Computed values

R-3m KYS2(10-14) on Pm-3m BaSnO3(110), fit 2 by r2SCAN+rVV10 → work of separation 0.874 J/m², shortest distance across 2.24 Å, interface dipole 0.0748 eV
CuGe2As3 (space group Cc) by r2SCAN+rVV10 → net moment 0.00 μB/atom